First-principles data

With r²SCAN+rVV10, we obtain for Cmcm ScGe(010) on R3m BaTiO3(11-20) (remark: this method failed a lab check: work of separation) an ideal work of separation of 1.49 J/m².
With r²SCAN+rVV10 with HSE06 band edges, we obtain for a film of Si (100) on SrO (100) a valence band offset ΔE_v (positive if lower in SrO) of 3.10 eV and a conduction band offset ΔE_c (positive if lower in SrO) of -0.563 eV.
Calculations on MgGeP2 (100)/K3Sb (0001) with r²SCAN+rVV10 yield an ideal work of separation of 0.874 J/m², a shortest film–substrate distance of 2.57 Å and an interface dipole potential of 2.73 eV.
Calculations on the Pb0.5Ba0.5SnO3/Pb0.5Ca0.5SnO3 heterojunction on Ba0.5Ca0.5SnO3(001) with a dielectric-dependent hybrid + spin-orbit coupling (remark: this method failed a lab check: barrier for electrons) yield a conduction band offset ΔE_c (positive if lower in Pb0.5Ba0.5SnO3) of 0.862 eV.
Calculations on a film of BaSrTi2O6 (100) [perovskite (110)] on HoNiSb (110) with r²SCAN+rVV10 with HSE06 band edges (remark: 4f levels left out) yield a valence band offset ΔE_v (positive if lower in HoNiSb) of -3.14 eV and a conduction band offset ΔE_c (positive if lower in HoNiSb) of -0.252 eV.
With r²SCAN+rVV10, we obtain for Ag (111)/Cs2PbCl6 (111) (remark: this method failed a lab check: work of separation) an ideal work of separation of 1.17 J/m².
Calculations on I-42d CuAlS2(110) on R3m GeTe(11-20) with r²SCAN+rVV10 yield an ideal work of separation of 0.355 J/m², a shortest film–substrate distance of 2.63 Å and an interface dipole potential of 0.872 eV.
Calculations on LaCuOS (001)/tetragonal GeO2 (100) with r²SCAN+rVV10 yield an ideal work of separation of 0.567 J/m², a shortest film–substrate distance of 2.04 Å and an interface dipole potential of -0.836 eV.
Calculations on Fm-3m Cu(111) on Cm ScAl3N4(010) [wurtzite (11-20)] with r²SCAN+rVV10 yield a shortest film–substrate distance of 2.01 Å and an interface dipole potential of 1.54 eV.
With r²SCAN+rVV10 with HSE06 band edges, we obtain for NdHg (110)/La2Hf2O7 (110) (remark: this method failed a lab check: a barrier's change between two metals on one substrate; 4f levels left out) an E_c − E_F at the interface of 1.40 eV and an E_F − E_v at the interface of 4.50 eV.
With a dielectric-dependent hybrid + spin-orbit coupling, we obtain for the Sr0.5Pb0.5Zr0.75Hf0.25O3/YInO3 heterojunction on YInO3(001) a valence band offset ΔE_v (positive if lower in YInO3) of 0.474 eV, a calculated energy gap of Sr0.5Pb0.5Zr0.75Hf0.25O3 of 3.98 eV and a calculated energy gap of YInO3 of 4.80 eV.
With r²SCAN+rVV10, we obtain for AlInAs2 (001) [zincblende (100)]/AuBr (001) an ideal work of separation of 0.312 J/m², a shortest film–substrate distance of 3.27 Å and an interface dipole potential of 0.558 eV.
Calculations on F-43m AlAs(110) on Pca21 Bi2MoO6(100) with r²SCAN+rVV10 with HSE06 band edges yield a valence band offset ΔE_v (positive if lower in Bi2MoO6) of 2.57 eV and a conduction band offset ΔE_c (positive if lower in Bi2MoO6) of 1.51 eV.
With r²SCAN+rVV10 with HSE06 band edges, we obtain for a film of BaCu2O2 (001) on ThOS (001) a valence band offset ΔE_v (positive if lower in ThOS) of 1.29 eV and a conduction band offset ΔE_c (positive if lower in ThOS) of 2.02 eV.
Calculations on an AlOCl/phosphorene heterobilayer with r²SCAN+rVV10 yield a binding energy between the layers of 12.7 meV/Å², a vertical distance between the layers of 3.46 Å and an interface dipole energy of -0.130 eV.
With r²SCAN+rVV10, we obtain for triclinic HfZrO4 (001) [baddeleyite (001)]/HfO2 (001) [Pbca], coincidence cell 3 an ideal work of separation of 3.58 J/m², a shortest film–substrate distance of 2.08 Å and an interface dipole potential of -0.598 eV.
Calculations on P4/nmm Bi2OS2(001) on F-43m InSb(100), fit 2 with r²SCAN+rVV10 yield an ideal work of separation of 0.397 J/m², a shortest film–substrate distance of 2.74 Å and an interface dipole potential of -0.388 eV.
With r²SCAN+rVV10 with HSE06 band edges, we obtain for I41md NbP(001) on F-43m GaAs(110) (remark: this method failed a lab check: a barrier's change between two metals on one substrate) an E_c − E_F at the interface of 0.916 eV and an E_F − E_v at the interface of 0.389 eV.
Calculations on ordered Ge0.125Si0.875 (R3m) with an estimate of the branch point (r²SCAN) yield an E_BP − E_VBM of -0.13 eV.
Calculations on a HfSi2/Si (100) stack, with W segregated at the interface with r²SCAN yield an interfacial energy σ of 1.22 J/m².
With r²SCAN+rVV10, we obtain for TiN (100)/Ba4Sb2O (001) (remark: this method failed a lab check: work of separation) an ideal work of separation of 0.584 J/m².
Calculations on TiN (100)/YNiSb (100) with r²SCAN+rVV10 yield a shortest film–substrate distance of 1.86 Å and an interface dipole potential of -0.782 eV.
With r²SCAN+rVV10 with HSE06 band edges, we obtain for a film of Y2SiO5 (20-1) on WSe2 (0001) a valence band offset ΔE_v (positive if lower in WSe2) of -2.12 eV and a conduction band offset ΔE_c (positive if lower in WSe2) of 3.02 eV.
With r²SCAN+rVV10 with HSE06 band edges, we obtain for a film of cubic SrZrO3 (100) on Ge (100) a valence band offset ΔE_v (positive if lower in Ge) of -4.00 eV and a conduction band offset ΔE_c (positive if lower in Ge) of 0.175 eV.